Calculated properties

Q: What does optB86b-vdW give for 4L GaS (AbbA/BaaB/AbbA/BaaB) (bottom-up stacking notation, uppercase anions) (remark: not checked against measurements)?
A: The calculated band gap E$_{g}$ is 1.80 eV.

Task: estimate the rev-vdW-DF2//r²SCAN+rVV10 result for the removal of one surface atom as Nb(g) on Nb(110) slab, initially bare, with N surface coverage of 1.1 atoms per square nanometre (simulation cell with a 0.92 nm² cross-section parallel to the surface) (remark: not checked against measurements; an upper bound).
Answer: lowest-energy removal cost among the sites examined, any ligands taken off the surface 8.98 eV

Q: What does r²SCAN with HSE06 band edges give for an Er-on-Ta substitution in anosovite-type tantalum(V) nitride (4c Wyckoff site, 6 N neighbors, mean distance 2.08 Å) (remark: a charge may not be stable; 4f levels left out)?
A: The (3+/2+) level relative to the valence band maximum is 0.44 eV, the (3+/2+) level's depth below the conduction band minimum is 1.83 eV, the (2+/2−) level relative to the valence band maximum is 0.83 eV and the (2+/2−) level's depth below the conduction band minimum is 1.44 eV.

Task: estimate the HSE06 hybrid DFT result for a Gd-on-Al substitution in ordered Ga$_{0.125}$Al$_{0.875}$N [Cm, #8] (ordered alloy, Wyckoff position 2a, coordinated by 4 N at an average distance of 1.90 Å, chemical potentials referenced to the elemental phases) (remark: the guest's 4f shell is frozen; not checked against measurements).
Answer: formation energy ΔE$_{f}$ with the Fermi level at the center of the bandgap 1.92 eV, equilibrium charge state for a mid-gap Fermi level 0.00 e, E$_{f}$(q = +1, E$_{F}$ = E$_{VBM}$) 1.70 eV and E$_{f}$(q = 0, E$_{F}$ = E$_{VBM}$) 1.92 eV